Calculated properties

Within DFT-PBEsol, CaIrPb2 (space group Cmcm) is found to have a density of states within about 0.2 eV of the Fermi level of 0.507 states/eV per atom.

MoSi2-type Ti2Pd (strained +1.5% in shear between [100] and [001]) was studied in DFT (LDA), where its density of states within about 0.2 eV of the Fermi level equals 0.665 states/eV per atom and its mean Fermi velocity equals 4.001 10⁵ m/s.

Within DFT-PBEsol, TiCoNi2Ge2 (space group P4mm) is found to have a density of states within about 0.2 eV of the Fermi level of 1.125 states/eV per atom, a spin polarisation near the Fermi level of -25.02 %, a shear modulus (Hill average) of 44.34 GPa, a Young's modulus (Hill average) of 122.0 GPa, an elastic constant C11 of 202.3 GPa and an elastic constant C12 of 131.4 GPa.

Within TM, ZrNiZnSi2 (space group I-4m2) is found to have a density of states within about 0.2 eV of the Fermi level of 0.266 states/eV per atom.

Within DFT-PBEsol, Cu3Sn (space group P6_3/mmc) (-1.2% isotropic strain within the (11-20) plane) (remark: doubtful) is found to have a density of states within about 0.2 eV of the Fermi level of 0.281 states/eV per atom.

YScTi2V2Ir4 (space group C222) (-1.5% isotropic strain within the (001) plane) was studied in HISS, where its density of states within about 0.2 eV of the Fermi level equals 0.429 states/eV per atom, its energy relative to the unstrained cell equals 7.460 meV/atom and its mean in-plane stress, positive in tension equals -4.442 GPa.

Ir4Ni3Ga (space group I4/mmm) was studied in DFT-r2SCAN, where its density of states within about 0.2 eV of the Fermi level equals 1.080 states/eV per atom.

Y2RuZnC (space group P4/mmm) (+2% (100) biaxial strain, out-of-plane dimension fixed) was studied in DFT-PBEsol, where its density of states within about 0.2 eV of the Fermi level equals 0.323 states/eV per atom, its energy relative to the unstrained cell equals 15.87 meV/atom and its mean in-plane stress, positive in tension equals 6.558 GPa.

ScAs (space group P6_3/mmc) was studied in revTPSS, where its density of states within about 0.2 eV of the Fermi level equals 0.173 states/eV per atom and its mean Fermi velocity equals 4.940 10⁵ m/s.

TiPt7 (space group I4/mmm) (-0.5% isotropic strain within the (001) plane) was studied in vdW-DF2, where its density of states within about 0.2 eV of the Fermi level equals 0.944 states/eV per atom.

Within rVV10, ZrMoSe4 (space group Cm) (at the lattice parameters of TiMoSe4) is found to have a density of states within about 0.2 eV of the Fermi level of 0.541 states/eV per atom.

CsCl-type AgLi was studied in AM05, where its density of states within about 0.2 eV of the Fermi level equals 0.300 states/eV per atom and its mean Fermi velocity equals 10.07 10⁵ m/s.